First-principles data

| Crystal | Space group | Theory | Calculated density [g/cm3] | E$_{hull}$ (compound itself excluded from the hull) [meV atom⁻¹] | E$_{coh}$ per atom [eV atom⁻¹] |
|---|---|---|---|---|---|
| Sr2TeO5 | I-4 | r²SCAN | 4.89 | 179 | 4.66 |